Formula, Case, Functional, Remark, ε(+1/0) − E_VBM (monoclinic HfO2) [eV]
V_O + F near the interface of m-HfO2(001) on amorphous SiO2, "0.5 Å from interface 2, on the monoclinic HfO2 side", HISS, one site in one model; a metastable level in HSE06; the same calculation in HSE06 missed its lab check, 4.71